Calculated properties

Q: What does r2SCAN meta-GGA give for the tetragonal SrRuRhSi₂(100) surface (No. 119) (6.2 Å film)?
A: The surface energy σ is 1.8 J m⁻².

Task: estimate the r2SCAN meta-GGA result for Ti4TaV3N4 (I4mm).
Answer: electronic density of states near the Fermi level (within about 0.4 eV) 0.488 states/eV per atom

Task: estimate the HSEsol+SOC result for the orthorhombic Ag₂SiTe₃(010) surface (No. 44) (6.5 Å film).
Answer: electron affinity χ 4.7 eV

Task: estimate the r2SCAN meta-GGA result for the cubic ReSeTe(001) surface (No. 216) (5.1 Å film).
Answer: average nearest-neighbor distance 2.540 Å, slab thickness between the outermost nuclei 3.260 Å and shortest interatomic contact 2.428 Å